We ran DFT-r2SCAN on Sr2SnO(PO4)2 (C2/c) (evaluated at temperature T = 600 K) and found that its wavenumber below which modes carry 50% of the heat in a polycrystal with 100 nm grains is 86 cm^-1 and its wavenumber below which modes carry 90% of the heat in a polycrystal with 100 nm grains is 616 cm^-1. We ran r²SCAN+rVV10 and r²SCAN on InTe (R3m) (remark: signs depend on the cell's orientation) and found that its piezoelectric matrix element d15 (strain-charge form) is 4.9 pC/N, its piezoelectric matrix element d22 (strain-charge form) is -0.2 pC/N, its piezoelectric matrix element d31 (strain-charge form) is 0.0 pC/N and its piezoelectric matrix element d33 (strain-charge form) is 1.9 pC/N. When ScInS3 (Cmc21) is calculated with r²SCAN+rVV10, the average on-site force constant of Sc is 124 N/m, the average on-site force constant of In is 168 N/m and the average on-site force constant of S is 125 N/m. When La2AgCuO2Se2 (P-4m2) is calculated with DFT-HSE06, the optical permittivity ε_opt is 6.37, the refractive index (RI) is 2.52, the n_max − n_min is 0.120, the optical reflectivity at photon energies below E_g is 0.187 and the α_e is 23.5 Å³ per formula unit. When mobile holes (h⁺) in KSmTe2 (R-3m) is calculated with DFT-HSE06, the thermopower at 300 K for a doping level of 1e+18 cm⁻³ is 493 μV K⁻¹, the thermopower at 300 K for a doping level of 1e+19 cm⁻³ is 298 μV K⁻¹, the thermopower at 300 K for a doping level of 1e+20 cm⁻³ is 128 μV K⁻¹ and the thermopower at 300 K for a doping level of 1e+21 cm⁻³ is 25 μV K⁻¹. We ran r²SCAN and HSE06 on Ca2N2S (C2/c) and found that its optical permittivity ε_opt is 5.33, its ε_ion is 8.57, its refractive index (RI) is 2.31, its n_max − n_min is 0.448, its optical reflectivity at photon energies below E_g is 0.156 and its α_e is 12.2 Å³ per formula unit. We ran DFT-r2SCAN on sodalite-type Sr4Al6O12S and found that its strongest infrared line wavenumber is 859 cm^-1, its maximum IR mode intensity is 6572 km/mol, its total infrared intensity is 12716 km/mol and its highest LO frequency of the IR-active modes is 928 cm^-1. When mobile holes (h⁺) in HgCd2SeS2 (Cmc21) is calculated with r²SCAN+SOC (remark: The undoped crystal's own electrons and holes change the coefficient by 10 μV/K or more up to 10¹⁸ per cm³ at 900 K, and the second set's often at heavier doping and lower temperature too. Those values hang on the gap, and on giving electrons and holes the same relaxation time. r2SCAN usually makes a gap too narrow. HSE06 gives these bands a gap of 1.34 eV), the thermopower at 300 K for a doping level of 1e+18 cm⁻³ is 535 μV K⁻¹, the thermopower at 300 K for a doping level of 1e+19 cm⁻³ is 340 μV K⁻¹, the thermopower at 300 K for a doping level of 1e+20 cm⁻³ is 164 μV K⁻¹ and the thermopower at 300 K for a doping level of 1e+21 cm⁻³ is 62 μV K⁻¹. We ran DFT-r2SCAN on Ho2(C2O4)(HPO3)2·4H2O (P-1) and found that its strongest infrared line wavenumber is 3422 cm^-1, its maximum IR mode intensity is 4404 km/mol, its total infrared intensity is 22798 km/mol and its highest LO frequency of the IR-active modes is 3699 cm^-1. When orthorhombic BaCO3 (Pnma) is calculated with DFT-r2SCAN, the dω_max/dP is 5.4 cm-1/GPa, the Grüneisen parameter γ_i of the highest-wavenumber mode is 0.18, the minimum phonon Gruneisen parameter with a low-frequency cutoff of 50 cm-1 is -1.3 and the B is 50 GPa. Measurements on it find a bulk modulus of 50 GPa (witherite, isothermal, pressure derivative assumed 4, DAC compression). When Be2GeSiN4 (I-4) (at 600 K) is calculated with DFT-r2SCAN, the lattice thermal conductivity along the a axis is 34 W/m-K, the lattice contribution to the b-axis thermal conductivity is 34 W/m-K and the lattice thermal conductivity along the c axis is 41 W/m-K. We ran DFT-r2SCAN on MgZn2BeO4 (I-42m) and found that its n_o is 1.870 and its refractive index for polarisation parallel to the c-axis is 1.874.